DFT (r2SCAN) predicts that ScW [P2/c, no. 13] (remark: the magnetic order is undecided) has a maximum magnetic moment on an individual atom of 0.44 μ_B, a saturation magnetic polarisation J_s of 0.00 T, a spin polarization ratio at the Fermi energy (absolute value) of 0.00 % and an energy of the lowest non-ferromagnetic order relative to the ferromagnetic state of -2 meV per magnetic atom. DFT (r2SCAN) predicts that Ti3CrC [P4/mmm, no. 123] has a maximum magnetic moment on an individual atom of 2.35 μ_B, a saturation magnetic polarisation J_s of 0.00 T, a spin polarization ratio at the Fermi energy (absolute value) of 0.00 % and an energy of the lowest non-ferromagnetic order relative to the ferromagnetic state of -325 meV per magnetic atom. DFT (r2SCAN) gives Sr3FeN3 [P63/m, no. 176] a maximum magnetic moment on an individual atom of 1.70 μ_B, a saturation magnetic polarisation J_s of 0.00 T, a spin polarization ratio at the Fermi energy (absolute value) of 0.00 % and an energy of the lowest non-ferromagnetic order relative to the ferromagnetic state of -61.3 meV per magnetic atom. DFT (r2SCAN) predicts that Sr2Y2CP2 [C2/m] (remark: the magnetic order is undecided) has a maximum magnetic moment on an individual atom of 0.03 μ_B, a saturation magnetic polarisation J_s of 0.03 T and a spin polarization ratio at the Fermi energy (absolute value) of 22 %. r2SCAN+U predicts that TiIrF5 [P4/nmm, no. 129] (remark: the magnetic order is undecided) has a maximum magnetic moment on an individual atom of 0.47 μ_B, a saturation magnetic polarisation J_s of 0.08 T, a spin polarization ratio at the Fermi energy (absolute value) of 61 % and an energy of the lowest non-ferromagnetic order relative to the ferromagnetic state of 0.0 meV per magnetic atom. DFT (r2SCAN) predicts that Mn4Pt2Si [Pmmm, no. 47] has a maximum magnetic moment on an individual atom of 3.99 μ_B, a saturation magnetic polarisation J_s of 0.00 T, a spin polarization ratio at the Fermi energy (absolute value) of 0.00 % and an energy of the lowest non-ferromagnetic order relative to the ferromagnetic state of -118 meV per magnetic atom. r2SCAN+rVV10 gives VSe [R-3m, no. 166] a maximum magnetic moment on an individual atom of 2.43 μ_B, a saturation magnetic polarisation J_s of 0.00 T and an energy of the lowest non-ferromagnetic order relative to the ferromagnetic state of -217.1 meV per magnetic atom. r2SCAN+U predicts that KFeSiO4 [P21/c, no. 14] has a maximum magnetic moment on an individual atom of 3.79 μ_B, a saturation magnetic polarisation J_s of 0.00 T and an energy of the lowest non-ferromagnetic order relative to the ferromagnetic state of -8.2 meV per magnetic atom. r2SCAN+U+rVV10 predicts that Cr2SnO5 [P21/c, no. 14] has a maximum magnetic moment on an individual atom of 2.38 μ_B, a saturation magnetic polarisation J_s of 0.00 T and an energy of the lowest non-ferromagnetic order relative to the ferromagnetic state of -57 meV per magnetic atom. DFT (r2SCAN) predicts that Ti4O3N2 [C2/m] (remark: the magnetic order is undecided) has a maximum magnetic moment on an individual atom of 0.27 μ_B, a saturation magnetic polarisation J_s of 0.00 T, a spin polarization ratio at the Fermi energy (absolute value) of 0.00 % and an energy of the lowest non-ferromagnetic order relative to the ferromagnetic state of -1 meV per magnetic atom. r2SCAN+U gives Zn3CoO4 [P3m1, no. 156] a maximum magnetic moment on an individual atom of 2.46 μ_B, a saturation magnetic polarisation J_s of 0.00 T and an energy of the lowest non-ferromagnetic order relative to the ferromagnetic state of -46 meV per magnetic atom. r2SCAN+rVV10 gives TiV2S7 [P21/m, no. 11] (remark: the magnetic order is undecided) a maximum magnetic moment on an individual atom of 1.05 μ_B, a saturation magnetic polarisation J_s of 0.13 T, a spin polarization ratio at the Fermi energy (absolute value) of 72 % and an energy of the lowest non-ferromagnetic order relative to the ferromagnetic state of 0.0 meV per magnetic atom. r2SCAN+U gives Gd4MgMnCr2O12 [P-1, no. 2] (remark: the magnetic order is undecided) a maximum magnetic moment on an individual atom of 6.86 μ_B, a saturation magnetic polarisation J_s of 0.16 T and an energy of the lowest non-ferromagnetic order relative to the ferromagnetic state of -13 meV per magnetic atom. DFT (r2SCAN) gives MnSi2B12 [Pnma, no. 62] a maximum magnetic moment on an individual atom of 3.94 μ_B, a saturation magnetic polarisation J_s of 0.00 T and an energy of the lowest non-ferromagnetic order relative to the ferromagnetic state of -50 meV per magnetic atom. DFT (r2SCAN) gives Y4MgFe [F-43m, no. 216] a maximum magnetic moment on an individual atom of 2.52 μ_B, a saturation magnetic polarisation J_s of 0.00 T, a spin polarization ratio at the Fermi energy (absolute value) of 0.00 % and an energy of the lowest non-ferromagnetic order relative to the ferromagnetic state of -19 meV per magnetic atom. DFT (r2SCAN) gives VCo2Ir [P4/mmm, no. 123] a maximum magnetic moment on an individual atom of 1.40 μ_B, a saturation magnetic polarisation J_s of 0.42 T and a spin polarization ratio at the Fermi energy (absolute value) of 73 %.